Within r2SCAN, an O atom (bonded to 2 Ga and 2 Zn; 3.97 Å from the defect) at an O vacancy (charge +2; the missing O was bonded to 3 In and 1 Zn; nearest metals In at 1.8 Å, Zn at 2.2 Å, In at 2.4 Å, In at 2.6 Å and Zn at 3.3 Å) in amorphous InGaZnO4 generated with a cooling rate of 270 K/ps (remark: not checked against measurements; a learned potential made the glass; includes a lasting rearrangement of the glass; without the cell's charged background, about 0.2 eV higher per unit of positive charge; with the core hole its sign may differ) is found to have an initial-state O 1s core-level binding energy shift relative to the O average in the defect-free film of 0.61 eV and a defect-induced initial-state shift in the O 1s binding energy of the same atom of 0.06 eV.
the gas-phase reaction AlI3 + H2S → AlI2(SH) + HI was studied in ωB97M(2)//PBE0-D3(BJ) (remark: not checked against measurements; the saddle lies below the separated products; the barrier from the reactants' complex may be much higher), where its enthalpy of activation, ΔH‡, at T = 298 K for a single step, with separated reactants as the zero of enthalpy equals 22.7 kJ/mol.